Computed values

rutile GeO2, substitutional Hg impurity at the Ge site (Hg_Ge), lowest formation energy configuration for each q | HSE (remark: the supercell may bias an open shell's anisotropy; it may have changed its form; not checked against measurements) | CTL (-1/-2) referenced to the valence band edge, -2% in-plane biaxial strain on (001) 2.673 eV
monoclinic HfO2 (P21/c), substitutional Sc impurity at the Hf site next to a H interstitial (Sc_Hf–H_i), lowest formation energy configuration for each q | HSE (remark: the pair may not be bound; it may have changed its form; not checked against measurements) | CTL (0/-2) referenced to the valence band edge, -2% in-plane biaxial strain on (001) 4.448 eV